DFT results

Tl3AsO4 [P63] by the study of doping limits (r2SCAN, against HSE06's band edges) => upper limit of the Fermi level under n-type doping, measured down from the CBM 0.22 eV
PbSr3O4 [Fmm2] by the study of doping limits (r2SCAN, against HSE06's band edges) => upper limit of the Fermi level under n-type doping, measured down from the CBM 1.96 eV
CaGa2O4 [Pna21] by the study of doping limits (r2SCAN, against HSE06's band edges) => upper limit of the Fermi level under n-type doping, measured down from the CBM -0.12 eV, p-type Fermi-level pinning energy above the valence-band maximum 1.50 eV
Sn3BaO4 [P-62c] by the study of doping limits (r2SCAN, against HSE06's band edges) => upper limit of the Fermi level under n-type doping, measured down from the CBM 0.52 eV, p-type Fermi-level pinning energy above the valence-band maximum 0.22 eV
4H-GaN [P63mc] by the study of doping limits (r2SCAN, against HSE06's band edges) => upper limit of the Fermi level under n-type doping, measured down from the CBM -1.36 eV, p-type Fermi-level pinning energy above the valence-band maximum 0.14 eV
Ga2AlN3 [P-4m2] by the study of doping limits (r2SCAN, against HSE06's band edges) => upper limit of the Fermi level under n-type doping, measured down from the CBM -1.15 eV
BiO2 [C2/c] by the study of doping limits (r2SCAN, against HSE06's band edges) => upper limit of the Fermi level under n-type doping, measured down from the CBM -0.24 eV
HgAg2SiTeSe3 [Cm] by the study of doping limits (r2SCAN+rVV10, against HSE06's band edges) => upper limit of the Fermi level under n-type doping, measured down from the CBM 0.26 eV, p-type Fermi-level pinning energy above the valence-band maximum 0.17 eV, minimum of the electron and hole doping limits 0.17 eV